DFT results

Within DFT-r2SCAN, CaMo5O8 (P21/c) is found to have a V/N of 11.5 Å³ per atom.